Crystal  Space group  System  Theory  Remark  Result
(001) Ga1 Nb1 surface  I4<sub>1</sub>/amd  slab thickness = 4.9 Å  PBEsol  -  near-Fermi-level density of states (DOS, window half-width ≈ 0.2 eV) 0.374 states/eV per atom
ordered Ge<sub>0.8125</sub>Si<sub>0.1875</sub>  R3m  Al<sub>Ge</sub> (site 9 of 13), substituted fraction x = 1/39  LDA  doubtful: it includes the strain energy of another functional's geometry  substitution energy 0.3 eV
Mg3 Pt1 Ru2 Sn3  P-62m  -  PBEsol  -  atomic volume 17 Å^3/atom
CsSrBr3  R3c  -  PBEsol  -  atomic volume 40 Å^3/atom
Ti5SbP2  I4/mcm  Cl substituting for P, 25% Cl  PBEsol+DMFT  -  maximum long-time d-shell magnetic moment in the paramagnetic phase 0.130 μB; maximum instantaneous local moment of a d shell 1.673 μB
(110) Co1 Ge1 Ni1 surface  Pmc2<sub>1</sub>  slab thickness = 10.0 Å  r²SCAN+rVV10  -  near-Fermi-level density of states (DOS, window half-width ≈ 0.2 eV) 0.548 states/eV per atom; DOS spin polarization near E<sub>F</sub> -28.97 %; maximum spin magnetic moment on a single atom 1.842 μB
(311) Rh3 Sc1 surface  Pm-3m  slab thickness = 3.5 Å  PBEsol  -  near-Fermi-level density of states (DOS, window half-width ≈ 0.2 eV) 1.754 states/eV per atom
(110) Na1 Ni1 O2 surface  P2<sub>1</sub>/c  slab thickness = 11.7 Å  PBEsol  -  work function 3.7 eV
Lu2 O4 Zn1  C2/m  Er<sub>Lu</sub> (site 2 of 2), substituted fraction x = 1/8  MACE-MPA-0 (machine-learned potential)  -  substitution energy 0.1 eV
C15 ScIr<sub>2</sub>  -  Hf<sub>Sc</sub>, substituted fraction x = 1/8  LDA  doubtful: the average over energy may be far from the value at the Fermi level itself, and can even change the other way  near-Fermi-level density of states (DOS, window half-width ≈ 0.4 eV) 0.801 states/eV per atom
Pt1 S1 Te1  C2/m  Pt<sub>S</sub><sup>0</sup>, 36 atoms/cell  HSE06+D3(BJ)  -  near-Fermi-level density of states (DOS, window half-width ≈ 0.4 eV) 0.122 states/eV per atom
Ba1 C2 Mn2  I4/mmm  -  PBEsol+DMFT  -  maximum long-time d-shell magnetic moment in the paramagnetic phase 0.672 μB; maximum instantaneous local moment of a d shell 1.964 μB; mass enhancement m*/m 1.822
(010) Ag3 Bi1 Cd2 O6 surface  C2/m  slab thickness = 10.1 Å  r²SCAN  -  computed E<sub>gap</sub> 0.2 eV
Pt5In  -  (010) film, about 12 Å thick, with Ni for the outermost Pt  BLYP  -  total magnetic moment per atom 0.2 μ_B/atom
Co1 P1 Sc1  P31m  Co<sub>Sc</sub><sup>0</sup>, 27-atom host supercell, chemical potentials taken from the elemental phases  PBEsol  -  defect formation energy 2.4 eV
fluorite-type PtIn<sub>2</sub>  -  Cd<sub>In</sub>, substituted fraction x = 1/16  PBEsol  -  near-Fermi-level density of states (DOS, window half-width ≈ 0.4 eV) 0.405 states/eV per atom
N5 Nb7 Ta1  Amm2  V<sub>Nb</sub><sup>0</sup> (site 4 of 4), 26-atom host supercell, chemical potentials taken from the elemental phases  r²SCAN  -  defect formation energy 2.3 eV
Hf1 Pt1 Se6 Sn1  R3  sheet, 3-layer  optB86b-vdW  -  electron affinity 5.1 eV
(100) As1 Y1 Zr1 surface  P4/nmm  slab thickness = 8.1 Å  AM05  -  work function 2.8 eV
(11-20) Cd1 In1 S1 Sb1 surface  R3m  slab thickness = 8.8 Å  TM  -  ionization potential 5.2 eV
Al8 Mg1 Sr3  R3m  -  HSE06  -  near-Fermi-level density of states (DOS, window half-width ≈ 0.4 eV) 0.471 states/eV per atom
Sc2CuGa2  P4/mbm  (100) surface, 12.9 Å film  HSE06  -  near-Fermi-level density of states (DOS, window half-width ≈ 0.2 eV) 0.526 states/eV per atom
Ga2 In1 Se2 Te1  P3m1  Bi<sub>Te</sub> (site 2 of 2), substituted fraction x = 1/8  r²SCAN  doubtful: it includes the strain energy of another functional's geometry  substitution energy 1.6 eV
fergusonite LuTaO<sub>4</sub>  C2/c  Al<sub>Ta</sub>, substituted fraction x = 1/4  r²SCAN  -  length of lattice vector a 6.900 Å; unit-cell parameter b 10.81 Å; c 5.013 Å; average bond length at the dopant site (4 nearest neighbors) 1.818 Å; volumetric strain based on volume per atom -1.095 %